DFT results

triclinic C11H15CuCl2N2O2 [P1], under 4 GPa pressure | r²SCAN+D3(BJ) (remark: without LO-TO splitting) | highest-frequency Γ mode without LO–TO splitting: 3488 cm⁻¹
monoclinic Cs2Sn2O5 [C2/m] | MACE-MPA-0 (machine-learned potential) (remark: without LO-TO splitting) | highest-frequency Γ mode without LO–TO splitting: 697 cm⁻¹
orthorhombic ScCoC2 [Amm2] | MACE-MPA-0 (machine-learned potential) (remark: without LO-TO splitting) | highest-frequency Γ mode without LO–TO splitting: 1210 cm⁻¹
hexagonal CaMnPH [P6_3mc] | SevenNet-l3i5 (machine-learned potential) (remark: not the ground state; without LO-TO splitting) | highest-frequency Γ mode without LO–TO splitting: 1500 cm⁻¹
Al4NP2As [Pm] | r2SCAN (remark: without LO-TO splitting) | highest-frequency Γ mode without LO–TO splitting: 626 cm⁻¹
orthorhombic C13H9NSe [P2_12_12_1], under 4 GPa pressure | HSE06+D3(BJ) (remark: doubtful: the cell isn't fully relaxed; without LO-TO splitting) | highest-frequency Γ mode without LO–TO splitting: 3284 cm⁻¹
MnSO4 [Cmcm], -3.6% biaxial strain in the (001) plane, other dimensions held | PET-OMat-S (machine-learned potential) (remark: without LO-TO splitting) | highest-frequency Γ mode without LO–TO splitting: 1195 cm⁻¹
tetragonal Ba2Pt3CuSn4 [P-4m2] | PET-OMat-S (machine-learned potential) (remark: without LO-TO splitting) | highest-frequency Γ mode without LO–TO splitting: 161 cm⁻¹
tetragonal Pt4Cu3 [I4/mmm] | EAM (force field) (remark: without LO-TO splitting) | highest-frequency Γ mode without LO–TO splitting: 246 cm⁻¹
rhombohedral MoAu3 [R-3m] | HSE06 (remark: without LO-TO splitting) | highest-frequency Γ mode without LO–TO splitting: 192 cm⁻¹
tetragonal Sc4Li3Zn [P4/mmm] | MACE-MPA-0 (machine-learned potential) (remark: without LO-TO splitting) | highest-frequency Γ mode without LO–TO splitting: 333 cm⁻¹
Ca5Pb4Al [P4/mmm] | PBEsol (remark: without LO-TO splitting) | highest-frequency Γ mode without LO–TO splitting: 226 cm⁻¹